Computed values

Zn<sub>2</sub>GeSiN<sub>4</sub> in P2<sub>1</sub>, No. 4, uniaxially strained by -2% along [100] by MACE-MPA-0 (machine-learned potential) -> elastic strain energy 3.644 meV per atom, longitudinal stress in uniaxial tension (+) or compression (−) -5.164 GPa
Ta<sub>2</sub>NbVO<sub>10</sub> in Pm, No. 6, uniaxially strained by -1.5% along [001] by DFT-PBE -> elastic strain energy 1.986 meV per atom, longitudinal stress in uniaxial tension (+) or compression (−) -2.991 GPa
WMoTe4, sheet, +1% biaxial strain in its plane by SevenNet-l3i5 (machine-learned potential) -> elastic strain energy 1.714 meV per atom, mean in-plane stress (σ<sub>xx</sub> + σ<sub>yy</sub>)/2 (negative in compression) 0.718 N/m
Fe<sub>3</sub>CoPdNi in Amm2, No. 38, uniaxially strained by -1.5% along [001] by EAM (force field) -> elastic strain energy 0.293 meV per atom, longitudinal stress in uniaxial tension (+) or compression (−) -0.454 GPa
Ba<sub>2</sub>TiSnO<sub>6</sub> in P4/mmm, No. 123, -2.25% equibiaxial strain in (001), other strain components zero by DFT (LDA) -> elastic strain energy 19.31 meV per atom, mean in-plane normal stress in the tension-positive convention -11.33 GPa
KLaPdO<sub>3</sub> in C2/m, No. 12, +1.6% equibiaxial strain in (010), other strain components zero by SevenNet-l3i5 (machine-learned potential) -> elastic strain energy 3.621 meV per atom, mean in-plane normal stress in the tension-positive convention 2.091 GPa
In2Al2As2SbP in Pm, -1% biaxial strain in the (100) plane by DFT-PBE -> elastic strain energy 1.465 meV per atom, mean in-plane normal stress in the tension-positive convention -0.864 GPa
CdZnCl4 in C2/m, +4.5% shear strain between [010] and [001] by MACE-MPA-0+D3(BJ) (machine-learned potential) -> elastic strain energy 2.879 meV per atom, shear stress 0.891 GPa
WMoO<sub>6</sub> in Amm2, No. 38, uniaxially strained by -1.5% along [010] by DFT-PBE -> elastic strain energy 1.283 meV per atom, longitudinal stress in uniaxial tension (+) or compression (−) -1.746 GPa
Au<sub>2</sub>Cu<sub>2</sub>In<sub>3</sub>Sn in Pmm2, No. 25, (010) in-plane biaxial strain of -2% by PET-OMat-S (machine-learned potential) -> elastic strain energy 4.667 meV per atom, mean in-plane normal stress in the tension-positive convention -1.723 GPa
Ga<sub>6</sub>PN<sub>5</sub> in P31m, No. 157, (0001) in-plane biaxial strain of +0.5% by MACE-MPA-0 (machine-learned potential) -> elastic strain energy 0.519 meV per atom, mean in-plane normal stress in the tension-positive convention 1.250 GPa
La<sub>4</sub>YLuO<sub>9</sub> in Cm, No. 8, +1% equibiaxial strain in (100), other strain components zero by MACE-MPA-0 (machine-learned potential) -> elastic strain energy 1.777 meV per atom, mean in-plane normal stress in the tension-positive convention 1.769 GPa
W<sub>5</sub>Mo<sub>2</sub> in I4/mmm, No. 139, (001) in-plane biaxial strain of +2.4% by EAM (force field) -> elastic strain energy 30.02 meV per atom, mean in-plane normal stress in the tension-positive convention 12.26 GPa
Ge2S2TeSe, sheet, -0.8% biaxial strain in its plane by MACE-MPA-0 (machine-learned potential) -> elastic strain energy 1.455 meV per atom, mean in-plane stress (σ<sub>xx</sub> + σ<sub>yy</sub>)/2 (negative in compression) -0.805 N/m
Al3NO3 in R-3m, +2% uniaxial strain along [0001], other dimensions held by DFT-PBEsol -> elastic strain energy 5.132 meV per atom, longitudinal stress in uniaxial tension (+) or compression (−) 9.289 GPa
In<sub>4</sub>As<sub>3</sub>P in P-43m, No. 215, (001) in-plane biaxial strain of +0.8% by PET-OMat-S (machine-learned potential) -> elastic strain energy 0.841 meV per atom, mean in-plane normal stress in the tension-positive convention 0.575 GPa